DFT-PBEsol run on Y2AgAu (Fm-3m) finished: volume = 22.6 Å³/atom